Computed values

According to r2SCAN meta-GGA, Nb4MoRh (space group P2/m, #10) has an interband imaginary permittivity ε″ at 0.5 eV of 127, an interband imaginary permittivity ε″ at 0.75 eV of 88, an interband imaginary permittivity ε″ at 1 eV of 65, an interband imaginary permittivity ε″ at 1.25 eV of 53, an interband imaginary permittivity ε″ at 1.5 eV of 54 and an interband imaginary permittivity ε″ at 2 eV of 32.

According to r2SCAN+rVV10, KSbCl6 (space group C2/c, #15) has an electron m* (∥ b) of 1.0 mₑ, a m_e* at 15° from the ab-plane normal of 1.1 mₑ and an electron effective mass in a direction tilted 15 degrees from the a axis of 1.6 mₑ.